DFT results

| compound | method | remark | Hf-Cl distance in the transition state (breaking bond) [Å] | net Bader charge on the adsorbate in the transition state [e] | zero-point correction to the forward barrier [eV] |
|---|---|---|---|---|---|
| the reaction HfCp(NH)Cl3* → HfCp(NH)Cl2* + Cl* on Hf/N-terminated HfN(100) | rev-vdW-DF2 | the saddle has no imaginary mode on a rigid slab | 4.14 | -1.56 | -0.01 |